First-principles data

formula & space group & case & experiment & theory & remark & result \\
\hline
Ga$_{2}$AlBAs$_{4}$ & Pmm2 & - & - & r2SCAN+D3(BJ) & - & ρ 4.119 g/cm^3; mean nearest-neighbour distance 2.185 Å; unit-cell parameter a 3.856 Å; b-axis length 7.342 Å; lattice parameter c 6.791 Å; average first-shell bond length around the As site 2.199 Å \\
orthorhombic ordered Hf$_{0.5}$Ti$_{0.5}$Ga$_2$ & #47 & - & - & GGA-PBE & - & ρ 8.141 g/cm^3; mean nearest-neighbour distance 2.649 Å; unit-cell parameter a 2.933 Å; b-axis length 4.084 Å; lattice parameter c 8.605 Å; Ti-site bond length averaged over the 14 nearest neighbours 2.958 Å \\
tetragonal ordered MnGa$_{0.5}$Al$_{0.5}$In & #99 & - & - & r²SCAN & not the ground state & ρ 6.493 g/cm^3; mean nearest-neighbour distance 2.683 Å; unit-cell parameter a 4.185 Å; lattice parameter c 6.368 Å; In-site bond length averaged over the 9 nearest neighbours 2.914 Å \\
Hf$_{2}$ZrGeO$_{8}$ & Pm & - & - & GGA-PBEsol & - & ρ 8.053 g/cm^3; mean nearest-neighbour distance 1.959 Å; unit-cell parameter a 5.403 Å; b-axis length 3.481 Å; lattice parameter c 7.257 Å; interaxial angle β in the conventional cell 101.4 degrees \\
HMnSe$_{2}$ & Cmcm & - & - & GGA-PBEsol & - & ρ 5.204 g/cm^3; mean nearest-neighbour distance 2.101 Å; unit-cell parameter a 3.543 Å; b-axis length 15.05 Å; lattice parameter c 5.121 Å; Mn-site bond length averaged over the 6 nearest neighbours 2.488 Å \\
LaAl$_{2}$Pb$_{2}$ & P-3m1 & - & - & GGA-PBE & - & ρ 6.958 g/cm^3; mean nearest-neighbour distance 2.974 Å; unit-cell parameter a 4.943 Å; lattice parameter c 6.848 Å; Pb-site bond length averaged over the 4 nearest neighbours 2.888 Å \\
WC-type molybdenum mononitride & - & - & a = 2.87, c = 2.81 Å (Bh); MoN (hexagonal): density = 9.2 g/cm³ (298 K) & PBE+D3(BJ) & - & ρ 9.166 g/cm^3; mean nearest-neighbour distance 2.171 Å; unit-cell parameter a 2.848 Å; lattice parameter c 2.836 Å; minimum Mo–neighbor distance d$_{min}$ 2.171 Å \\
Co9S8 & Fm-3m & +1.5% biaxial strain in the (110) plane & unstrained Co9S8 (cobalt pentlandite, Fm-3m): density = 5.22 g/cm³ (natural mineral, some Fe and Ni replacing Co) & r²SCAN & - & ρ 5.597 g/cm^3; mean nearest-neighbour distance 2.136 Å; shortest center-to-vertex distance in the S coordination polyhedron 2.093 Å; d$_{max}$ from S to its first coordination shell 2.378 Å; strain along the (110) plane normal -1.160 % \\
InGaAs2 & Cm & - & - & GGA-PBEsol & - & ρ 5.481 g/cm^3; mean nearest-neighbour distance 2.496 Å; unit-cell parameter a 7.173 Å; b-axis length 12.43 Å; lattice parameter c 6.815 Å; interaxial angle β in the conventional cell 90.00 degrees \\
beta-tin Si & I41/amd & - & Si (diamond, Fd-3m): density = 2.32 g/cm³ (295 K) & GGA-PBEsol & - & ρ 3.104 g/cm^3; mean nearest-neighbour distance 2.480 Å; unit-cell parameter a 4.782 Å; lattice parameter c 2.627 Å; minimum Si–neighbor distance d$_{min}$ 2.480 Å \\
Ta$_{7}$CrN$_{8}$ & P-3m1 & - & - & GGA-PBEsol & - & ρ 14.41 g/cm^3; mean nearest-neighbour distance 2.179 Å; unit-cell parameter a 5.746 Å; lattice parameter c 5.764 Å; Ta-site bond length averaged over the 6 nearest neighbours 2.203 Å \\
GeSiO4 & Cm & Cm order with 50% unlike pairs & - & GGA-PBE & - & ρ 2.377 g/cm^3; mean nearest-neighbour distance 1.682 Å; unit-cell parameter a 9.936 Å; b-axis length 10.53 Å; lattice parameter c 9.926 Å; interaxial angle β in the conventional cell 117.6 degrees \\